SnPb7Se4Te4 (space group Pm) (-2.4% biaxial strain in the (010) plane, other dimensions held) was studied in r2SCAN+rVV10, where its mean distance to the closest neighbouring atom equals 3.047 angstrom, its smallest first-neighbour distance of tin equals 2.984 angstrom and its longest Sn–neighbour distance in the first coordination sphere equals 3.178 angstrom.
Hf6PtSn (space group P-3) (biaxially strained by +3% in the (0001) plane) was studied in DFT-r2SCAN, where its a equals 7.951 angstrom, its unit-cell edge length c equals 9.268 angstrom, its calculated density equals 13.60 g cm⁻³, its mean distance to the closest neighbouring atom equals 2.818 angstrom, its smallest first-neighbour distance of hafnium equals 2.744 angstrom and its longest Hf–neighbour distance in the first coordination sphere equals 3.558 angstrom.
Within DFT-PBEsol, Hf5Au (space group C2/m) is found to have a lowest zone-center optical phonon frequency (negative if imaginary) of 33.24 cm-1.
Within DFT-PBEsol, Rb2MoWCl12 (space group R-3m) (remark: doubtful: the average over energy may be far from the value at the Fermi level itself, and can even change the other way) is found to have a DOS near EF (about ±0.4 eV) of 0.539 states/eV per atom.
GePt2S4Se2 (space group P3m1) (on the lattice of SnPt2S4Se2) was studied in r2SCAN+rVV10, where its optical absorption threshold at 10 per micron equals 1.430 eV, its R at 589 nm equals 44.49 %, its refractive index at 589 nm equals 4.058, its extinction coefficient at 589 nm equals 1.912, its refractive index at 193 nm equals 2.147 and its extinction coefficient at 193 nm equals 1.877.
ordered InAs0.5P0.5 (space group P4/mmm) (under +1.5% shear between [001] and [110]) was studied in DFT (LDA) (remark: doubtful), where its mean Fermi speed equals 6.684 10⁵ m/s.
BaAl2ZrO6 (space group R32) was studied in LAK, where its ΔHf equals -3.17 eV/atom.
MgPb3SnTe5 (space group R-3m) (R3m atomic arrangement with 14% mixed pairs) was studied in MACE-MPA-0 (machine-learned potential), where its ΔHf equals -0.48 eV/atom.